* Mn$_{7}$NiO$_{16}$ (space group #10), (201) surface plane: the study of adsorption in HSE06 (starting from r2SCAN's structures) adsorption energy of NH3 by HSE06 -1.39 eV